According to r2SCAN, Cr3O20Sb3Sn4 in Cmm2, No. 35 has a shear modulus of 109 GPa and an elastic modulus (E) of 280 GPa.
According to r2SCAN, F18Ga3K4Li3Tl2 in P-3m1, No. 164 has a shear modulus of 25 GPa and an elastic modulus (E) of 65 GPa.